Relaxed structures from a DFT study of the As vacancy at the As core of the perfect 60° dislocation in GaAs (F-43m)

They can include metastable forms and reference structures, such as a clean host or a free molecule. Learned potentials proposed many of the starting structures, and made any amorphous part.

The defect in the dipole's cell (As287Ga288, net moment 1 μB), relaxed in r2SCAN:
575
Lattice="18.9511 -19.7375 -0.8986 22.6495 19.7375 0.508 0 0 16.0337" pbc="T T T"
As 24.826 -0.429 -0.229
As 16.043 -3.747 0.016
As 23.007 -3.706 0.004
Ga 18.291 -2.885 -0.021
Ga 25.315 -2.868 0.01
Ga 23.175 -6.17 0.134
As 20.649 -16.855 0.211
Ga 23.028 -16.02 0.21
As 23.191 -13.554 0.236
As 25.608 -10.272 0.229
Ga 20.925 -9.448 0.217
As 20.868 -6.988 0.152
As 27.958 -6.918 0.204
Ga 16.239 -6.182 0.207
As 30.338 -3.433 0.188
Ga 16.127 -16.026 0.269
As 16.276 -13.571 0.325
Ga 25.554 -12.763 0.254
Ga 18.58 -12.732 0.264
As 18.621 -10.277 0.261
Ga 27.953 -9.437 0.272
Ga 30.301 -5.989 0.272
Ga 14.056 -9.436 0.375
As 13.974 -7.01 0.382
As 11.786 -10.281 0.518
Ga 32.882 -2.735 0.495
As 7.207 -7.005 0.74
Ga 9.509 -6.237 0.672
As 40.436 -0.432 0.666
As 33.508 -0.314 0.738
Ga 35.921 0.45 0.695
As 36.466 2.874 0.84
As 9.859 -3.86 0.854
Ga 5.227 -2.862 0.873
Ga 32.142 3.975 1.01
Ga 34.448 7.053 0.963
As 5.787 -0.436 1.06
Ga 8.24 0.336 1.092
Ga 1.208 0.445 1.051
As 8.839 2.756 1.141
As 29.907 3.113 1.146
As 32.136 6.363 1.064
Ga 27.575 7.093 1.245
Ga 29.846 10.317 1.174
Ga 11.367 3.473 1.295
As 11.32 6.013 1.26
Ga 13.659 6.927 1.331
As 13.661 9.448 1.277
As 27.548 9.517 1.263
Ga 25.346 13.593 1.345
Ga 25.451 3.751 1.415
As 18.406 6.149 1.41
As 25.325 6.198 1.356
Ga 20.713 6.982 1.405
As 20.674 9.445 1.379
Ga 16.007 10.275 1.351
Ga 22.98 10.284 1.355
As 23.039 12.742 1.384
As 16.069 12.764 1.356
Ga 18.431 13.561 1.399
As 25.544 16.046 1.418
As 16.247 2.825 1.469
As 23.216 2.865 1.506
Ga 18.553 3.681 1.493
As 18.632 16.025 1.46
Ga 21.01 16.868 1.468
As 14.406 -0.553 1.58
Ga 16.652 0.373 1.648
As 21.365 -0.438 1.749
Ga 23.622 0.424 1.732
As 28.276 -0.355 1.774
Ga 14.717 -2.992 1.934
As 19.492 -3.715 1.999
Ga 21.773 -2.882 1.974
Ga 19.684 -6.169 2.144
As 26.601 -3.655 2.058
Ga 28.948 -2.769 2.12
Ga 30.272 0.906 2.068
Ga 19.541 -16.017 2.222
Ga 22.041 -12.73 2.24
As 22.093 -10.265 2.224
Ga 24.423 -9.452 2.223
As 17.406 -7.005 2.209
As 24.387 -6.975 2.155
Ga 26.714 -6.136 2.183
As 12.466 -3.865 2.206
As 17.205 -16.878 2.258
As 19.711 -13.559 2.26
Ga 15.179 -12.712 2.339
As 29.12 -10.314 2.296
Ga 17.477 -9.45 2.268
As 31.479 -6.884 2.308
As 15.19 -10.276 2.36
Ga 12.835 -6.235 2.426
Ga 10.631 -9.533 2.547
Ga 33.858 -6.119 2.455
As 34.021 -3.634 2.506
As 10.6 -7.148 2.616
Ga 36.461 -2.858 2.571
As 36.978 -0.428 2.688
Ga 39.362 0.426 2.678
Ga 6.083 -6.205 2.759
Ga 8.519 -3.146 2.762
Ga 32.575 0.734 2.785
As 6.198 -3.777 2.856
Ga 35.467 3.796 2.863
As 35.542 6.217 2.945
As 2.303 -0.413 3.038
As 33.176 3.089 2.982
As 9.088 -0.761 3.096
Ga 4.692 0.431 3.059
As 5.215 2.865 3.106
Ga 7.659 3.623 3.144
Ga 30.995 7.111 3.092
Ga 28.762 3.902 3.168
As 7.763 6.114 3.164
As 28.718 6.308 3.231
Ga 10.14 6.896 3.244
As 30.96 9.508 3.155
As 12.673 2.715 3.335
Ga 12.491 10.322 3.26
Ga 26.402 10.309 3.281
As 26.434 12.744 3.333
As 26.598 2.913 3.425
Ga 14.995 3.641 3.434
As 14.884 6.127 3.36
As 21.885 6.159 3.414
Ga 17.212 6.97 3.401
Ga 24.164 7.009 3.363
As 17.185 9.448 3.364
As 24.119 9.458 3.35
Ga 19.515 10.268 3.383
As 19.58 12.734 3.4
Ga 21.911 13.569 3.396
Ga 24.461 16.891 3.435
Ga 13.149 0.249 3.482
As 19.762 2.854 3.522
Ga 22.038 3.702 3.494
As 22.118 16.028 3.459
As 17.874 -0.448 3.702
Ga 20.142 0.403 3.705
Ga 27.043 0.497 3.725
As 24.823 -0.433 3.778
Ga 18.247 -2.893 3.95
As 15.983 -3.76 3.99
As 23.004 -3.709 4.005
Ga 25.312 -2.871 4.016
Ga 23.174 -6.172 4.141
As 20.652 -16.856 4.217
Ga 23.032 -16.025 4.214
As 23.192 -13.557 4.243
As 25.608 -10.274 4.238
Ga 20.924 -9.448 4.223
As 20.867 -6.988 4.157
As 27.958 -6.919 4.213
Ga 16.243 -6.189 4.209
As 30.338 -3.434 4.196
Ga 16.126 -16.028 4.273
As 16.276 -13.575 4.327
Ga 25.555 -12.766 4.263
Ga 18.579 -12.734 4.27
As 18.62 -10.279 4.266
Ga 27.953 -9.438 4.281
Ga 30.301 -5.99 4.28
Ga 14.062 -9.48 4.386
As 13.997 -7.061 4.389
Ga 11.65 -3.082 4.36
As 11.164 -0.692 4.403
As 11.783 -10.294 4.525
Ga 32.882 -2.736 4.503
Ga 9.476 -6.368 4.64
As 7.162 -7.051 4.742
As 40.444 -0.43 4.67
As 33.506 -0.315 4.746
Ga 35.918 0.449 4.701
As 9.46 -3.985 4.785
As 36.465 2.872 4.846
Ga 5.2 -2.857 4.882
Ga 1.223 0.443 5.049
Ga 32.141 3.97 5.019
Ga 34.447 7.041 4.974
As 5.742 -0.44 5.074
Ga 8.17 0.34 5.06
As 32.133 6.357 5.072
As 8.837 2.752 5.153
As 29.906 3.109 5.154
Ga 29.815 10.281 5.18
Ga 11.363 3.463 5.295
As 11.321 6.011 5.269
Ga 13.657 6.93 5.34
Ga 27.564 7.075 5.253
As 13.662 9.45 5.286
As 27.524 9.494 5.271
Ga 25.445 3.742 5.422
As 18.41 6.156 5.419
As 25.315 6.187 5.364
Ga 20.717 6.986 5.414
As 20.675 9.447 5.387
Ga 16.008 10.277 5.359
Ga 22.981 10.285 5.362
As 23.035 12.742 5.392
As 16.07 12.765 5.364
Ga 18.432 13.562 5.407
Ga 25.341 13.592 5.353
As 25.526 16.044 5.427
As 16.257 2.84 5.478
As 23.21 2.859 5.513
Ga 18.559 3.69 5.503
As 18.635 16.026 5.467
Ga 21.014 16.87 5.474
As 14.447 -0.535 5.578
As 21.353 -0.44 5.749
Ga 16.678 0.39 5.674
Ga 23.613 0.419 5.736
As 28.278 -0.358 5.78
As 19.477 -3.717 5.981
Ga 14.919 -2.941 6.033
Ga 21.762 -2.885 5.966
Ga 19.686 -6.168 6.15
As 26.599 -3.657 6.065
Ga 28.947 -2.772 6.127
Ga 30.273 0.902 6.076
Ga 19.539 -16.017 6.228
Ga 22.038 -12.73 6.246
As 22.09 -10.264 6.232
Ga 24.421 -9.453 6.231
As 17.41 -7.007 6.213
As 24.385 -6.976 6.163
Ga 26.713 -6.137 6.192
As 17.201 -16.873 6.268
As 19.708 -13.558 6.268
Ga 15.185 -12.733 6.349
As 29.121 -10.316 6.306
Ga 17.479 -9.454 6.273
As 31.479 -6.884 6.317
As 15.201 -10.303 6.369
Ga 12.87 -6.281 6.417
As 12.746 -3.871 6.365
Ga 33.858 -6.118 6.464
As 34.023 -3.633 6.515
Ga 10.641 -9.523 6.553
As 10.611 -7.127 6.617
Ga 36.464 -2.858 6.579
As 36.976 -0.426 6.694
Ga 39.358 0.429 6.68
Ga 6.077 -6.21 6.768
Ga 8.455 -3.094 6.819
Ga 32.576 0.731 6.796
As 6.157 -3.777 6.876
Ga 35.467 3.789 6.873
As 33.176 3.085 6.991
As 35.543 6.208 6.955
As 9.064 -0.726 7.107
As 2.289 -0.412 7.052
Ga 4.672 0.434 7.075
As 5.212 2.864 7.117
Ga 30.999 7.115 7.1
Ga 7.658 3.619 7.152
Ga 28.763 3.903 7.176
As 7.764 6.111 7.175
As 28.72 6.31 7.239
As 30.967 9.514 7.159
As 12.674 2.709 7.336
Ga 10.142 6.893 7.252
Ga 12.49 10.323 7.269
Ga 26.397 10.306 7.291
As 26.428 12.741 7.342
As 26.6 2.913 7.432
Ga 14.995 3.642 7.441
As 14.883 6.128 7.367
As 21.886 6.162 7.423
Ga 17.212 6.971 7.409
Ga 24.165 7.009 7.373
As 17.185 9.448 7.372
As 24.116 9.458 7.36
Ga 19.515 10.268 7.391
As 19.578 12.734 7.409
Ga 21.909 13.568 7.405
Ga 24.452 16.892 7.448
Ga 13.153 0.242 7.471
As 19.769 2.861 7.532
Ga 22.043 3.706 7.503
As 22.113 16.027 7.469
As 17.902 -0.445 7.718
Ga 20.16 0.414 7.718
Ga 27.046 0.497 7.729
As 24.825 -0.433 7.78
As 22.997 -3.708 8.006
Ga 18.337 -2.883 7.985
Ga 25.307 -2.872 8.019
Ga 23.172 -6.17 8.148
As 16.103 -3.75 8.054
As 20.647 -16.857 8.224
Ga 23.026 -16.02 8.22
As 25.607 -10.275 8.247
Ga 20.921 -9.448 8.233
As 20.864 -6.987 8.166
As 27.957 -6.92 8.222
Ga 16.268 -6.193 8.224
As 30.338 -3.434 8.205
Ga 16.126 -16.024 8.289
As 23.189 -13.554 8.25
Ga 25.554 -12.766 8.272
Ga 18.578 -12.733 8.281
As 18.617 -10.277 8.278
Ga 27.953 -9.44 8.29
Ga 30.3 -5.991 8.289
As 16.273 -13.568 8.351
Ga 14.079 -9.502 8.393
As 14.026 -7.089 8.386
Ga 11.644 -3.038 8.38
As 11.148 -0.663 8.416
As 11.789 -10.294 8.531
Ga 32.883 -2.736 8.512
Ga 9.479 -6.374 8.649
As 7.165 -7.052 8.748
As 40.427 -0.43 8.675
Ga 35.922 0.45 8.713
As 9.474 -3.989 8.773
As 33.509 -0.314 8.757
Ga 5.175 -2.858 8.906
As 36.465 2.874 8.86
Ga 32.141 3.969 9.027
Ga 34.447 7.041 8.98
As 5.719 -0.442 9.092
Ga 8.151 0.332 9.092
Ga 1.192 0.446 9.052
As 32.134 6.356 9.08
As 8.828 2.744 9.168
As 29.905 3.109 9.163
Ga 29.819 10.279 9.185
Ga 11.358 3.45 9.296
As 11.32 6.002 9.278
Ga 13.656 6.928 9.348
Ga 27.567 7.076 9.261
As 13.661 9.449 9.295
As 27.526 9.496 9.278
Ga 25.45 3.745 9.431
As 18.41 6.157 9.428
As 25.318 6.19 9.372
Ga 20.717 6.986 9.423
As 20.674 9.448 9.396
Ga 16.007 10.276 9.368
Ga 22.978 10.284 9.372
As 23.032 12.74 9.401
As 16.069 12.764 9.373
Ga 18.431 13.561 9.416
Ga 25.337 13.588 9.363
As 25.51 16.04 9.444
As 16.258 2.838 9.484
As 23.216 2.863 9.522
Ga 18.562 3.691 9.513
As 18.635 16.025 9.478
Ga 21.014 16.867 9.487
As 14.445 -0.533 9.598
Ga 16.683 0.387 9.676
Ga 23.631 0.424 9.742
As 21.379 -0.438 9.753
As 28.275 -0.357 9.789
As 19.514 -3.713 10.021
Ga 21.79 -2.882 9.989
As 26.596 -3.656 10.072
Ga 14.959 -2.931 10.052
Ga 28.944 -2.771 10.134
Ga 30.273 0.903 10.084
Ga 19.54 -16.017 10.238
As 22.09 -10.264 10.24
Ga 24.42 -9.451 10.238
As 17.413 -7.004 10.237
As 24.384 -6.974 10.17
Ga 19.692 -6.167 10.166
Ga 26.712 -6.135 10.199
As 17.204 -16.877 10.278
As 19.71 -13.558 10.277
Ga 22.039 -12.729 10.256
As 29.12 -10.322 10.315
Ga 17.478 -9.45 10.289
As 31.478 -6.886 10.325
As 12.803 -3.923 10.296
Ga 15.179 -12.707 10.373
As 15.189 -10.269 10.411
Ga 12.895 -6.322 10.409
Ga 33.857 -6.12 10.473
As 34.021 -3.635 10.524
Ga 10.644 -9.526 10.559
As 10.62 -7.132 10.62
Ga 36.462 -2.86 10.589
As 36.979 -0.429 10.706
Ga 39.362 0.427 10.696
Ga 6.082 -6.216 10.777
Ga 8.47 -3.113 10.824
Ga 32.576 0.735 10.805
As 6.169 -3.783 10.883
Ga 35.466 3.798 10.885
As 33.175 3.091 11.002
As 35.541 6.221 10.969
As 2.249 -0.412 11.053
Ga 4.607 0.444 11.06
As 5.199 2.864 11.121
Ga 31 7.114 11.108
As 9 -0.731 11.169
Ga 7.649 3.613 11.166
Ga 28.765 3.905 11.186
As 7.759 6.107 11.184
As 28.722 6.311 11.247
As 30.968 9.513 11.166
Ga 10.138 6.883 11.26
Ga 12.488 10.319 11.279
Ga 26.4 10.306 11.3
As 26.431 12.742 11.35
As 12.673 2.729 11.36
As 26.601 2.915 11.442
As 14.884 6.131 11.376
As 21.889 6.166 11.432
Ga 17.214 6.974 11.418
Ga 24.168 7.011 11.381
As 17.184 9.45 11.381
As 24.118 9.46 11.368
Ga 19.515 10.269 11.401
As 19.578 12.734 11.419
Ga 21.909 13.568 11.416
As 19.775 2.865 11.54
Ga 15.01 3.65 11.454
Ga 22.048 3.711 11.511
As 22.115 16.025 11.486
Ga 24.457 16.886 11.473
Ga 13.285 0.32 11.551
As 17.939 -0.438 11.706
Ga 20.189 0.419 11.715
Ga 27.046 0.499 11.742
As 24.826 -0.431 11.795
As 23.008 -3.706 12.029
Ga 18.334 -2.874 12.007
Ga 25.316 -2.869 12.034
As 16.096 -3.738 12.083
As 20.647 -16.855 12.236
Ga 23.025 -16.022 12.232
Ga 20.924 -9.448 12.243
As 20.869 -6.987 12.179
As 27.957 -6.918 12.229
Ga 16.251 -6.178 12.238
Ga 23.176 -6.169 12.159
As 30.336 -3.433 12.212
As 11.245 -0.84 12.183
Ga 16.127 -16.027 12.295
As 23.19 -13.555 12.26
Ga 25.553 -12.764 12.279
Ga 18.58 -12.733 12.289
As 18.621 -10.277 12.288
As 25.606 -10.272 12.254
Ga 27.952 -9.438 12.296
Ga 30.3 -5.989 12.297
As 16.277 -13.572 12.355
Ga 14.058 -9.422 12.436
Ga 11.756 -3.23 12.354
As 13.982 -6.988 12.467
Ga 32.881 -2.735 12.52
As 11.786 -10.266 12.551
Ga 9.484 -6.396 12.663
As 40.436 -0.432 12.693
Ga 35.921 0.45 12.721
As 7.166 -7.06 12.755
As 9.513 -4.016 12.762
As 33.508 -0.314 12.764
Ga 5.23 -2.875 12.939
As 36.466 2.873 12.866
Ga 32.144 3.98 13.039
Ga 34.449 7.063 12.995
As 5.633 -0.433 13.064
Ga 8.005 0.303 13.126
Ga 1.208 0.447 13.079
As 32.138 6.369 13.092
As 8.797 2.706 13.176
As 29.908 3.119 13.175
Ga 29.82 10.275 13.194
Ga 11.343 3.431 13.331
As 11.313 5.988 13.29
Ga 27.567 7.075 13.269
As 13.658 9.441 13.304
As 27.527 9.494 13.287
Ga 25.449 3.745 13.44
As 18.416 6.168 13.436
As 25.318 6.189 13.382
Ga 13.651 6.917 13.359
Ga 20.722 6.993 13.432
As 20.678 9.453 13.405
Ga 16.004 10.271 13.378
Ga 22.984 10.287 13.381
As 23.038 12.743 13.41
As 16.067 12.761 13.382
Ga 18.429 13.559 13.426
Ga 25.344 13.59 13.373
As 16.275 2.853 13.494
As 23.214 2.862 13.531
Ga 18.572 3.707 13.52
As 18.631 16.023 13.487
As 25.545 16.039 13.464
Ga 21.008 16.867 13.497
As 14.546 -0.47 13.615
Ga 16.764 0.413 13.664
As 21.367 -0.437 13.772
As 28.278 -0.353 13.799
Ga 23.623 0.423 13.757
As 19.504 -3.713 14.038
Ga 14.844 -2.918 14.021
Ga 21.783 -2.881 14.003
As 26.601 -3.654 14.084
Ga 28.948 -2.768 14.145
Ga 30.273 0.911 14.094
Ga 19.54 -16.016 14.249
As 22.092 -10.264 14.25
Ga 24.422 -9.45 14.247
As 17.409 -7.003 14.242
As 24.387 -6.974 14.181
Ga 19.688 -6.168 14.174
Ga 26.714 -6.134 14.208
As 17.204 -16.876 14.286
As 19.711 -13.558 14.286
Ga 22.04 -12.729 14.265
As 29.119 -10.317 14.321
Ga 17.479 -9.447 14.296
As 31.478 -6.885 14.333
Ga 15.181 -12.713 14.372
As 15.195 -10.277 14.403
Ga 12.819 -6.06 14.479
Ga 33.857 -6.119 14.481
As 34.02 -3.634 14.532
Ga 10.653 -9.475 14.581
As 12.621 -3.599 14.563
Ga 36.46 -2.859 14.597
As 10.617 -7.073 14.666
Ga 11.249 -0.887 14.691
As 36.977 -0.427 14.714
Ga 39.36 0.427 14.705
Ga 6.083 -6.229 14.79
Ga 32.576 0.735 14.812
As 6.257 -3.813 14.911
Ga 8.608 -3.205 14.904
Ga 35.468 3.796 14.89
As 33.177 3.09 15.008
As 35.543 6.218 14.972
As 8.893 -0.792 15.081
As 2.284 -0.412 15.079
Ga 4.664 0.44 15.115
As 5.205 2.869 15.135
Ga 31.007 7.135 15.12
Ga 7.65 3.621 15.164
Ga 28.766 3.915 15.196
As 7.76 6.112 15.19
As 30.982 9.538 15.179
As 28.728 6.323 15.257
Ga 10.137 6.892 15.265
Ga 12.489 10.321 15.285
Ga 26.402 10.302 15.31
As 12.654 2.659 15.381
As 14.875 6.108 15.384
As 21.888 6.162 15.441
Ga 17.205 6.962 15.427
Ga 24.166 7.009 15.391
As 17.181 9.442 15.391
As 24.119 9.457 15.378
Ga 19.512 10.265 15.409
As 19.578 12.731 15.427
As 26.433 12.735 15.359
Ga 21.909 13.567 15.424
As 19.77 2.86 15.548
As 26.604 2.92 15.451
Ga 14.985 3.614 15.459
Ga 22.044 3.706 15.521
As 22.114 16.025 15.489
Ga 24.454 16.889 15.472
Ga 13.214 0.188 15.56
As 17.906 -0.443 15.738
Ga 20.165 0.411 15.741
Ga 27.046 0.502 15.751
